Simulation summary

crystal & system & theory & O height change z(6.8 fs) − z(0) [Å] & O height change z(13.69 fs) − z(0) [Å] & O height change z(25.16 fs) − z(0) [Å] & O height change z(38.81 fs) − z(0) [Å] & O height change z(59.79 fs) − z(0) [Å] \\
\hline
Ru(0001), with a quarter layer of O in hcp hollows (2×2) & recoil ejection of O from the surface, single trajectory, 7.612 eV given to the O on top of the slab (3 O-Ru bonds to the surface), directed 25° off the outward normal along a random unobstructed azimuth, 1.01 nm² lateral cell, 0 K & r2SCAN molecular dynamics & 0.56 & 1.02 & 1.56 & 2.02 & 2.54 \\